Calculated properties

cubic ordered GaSb0.25As0.75 (P-43m) | PET-OMat-S (machine-learned potential) | formation energy: -0.3 eV per atom
tetragonal Ge1 O8 Si2 W1 (I-42m) | rev-vdW-DF2 | formation energy: -2.0 eV per atom
monoclinic Hf1 S8 V2 Zr1 (C2/m) | GGA-PBE (remark: doubtful: it includes the strain energy of another functional's geometry) | formation energy: -1.2 eV per atom
monoclinic Hf1 O8 Ta1 Ti2 (C2/m) | LAK (remark: doubtful: it includes the strain energy of another functional's geometry) | formation energy: -3.4 eV per atom